| Formula | Symmetry | Theory | Result |
|---|---|---|---|
| CaNiSb | Pnma | r²SCAN | avg. Bader vol. (Ca) 13.6 Å^3; avg. Bader vol. (Ni) 17.9 Å^3; avg. Bader vol. (Sb) 30.2 Å^3 |
| orthorhombic Sr2NiIrGa4 | Amm2, orthorhombic | r²SCAN | avg. Bader vol. (Sr) 19.7 Å^3; avg. Bader vol. (Ni) 17.5 Å^3; avg. Bader vol. (Ir) 26.1 Å^3; avg. Bader vol. (Ga) 20.8 Å^3 |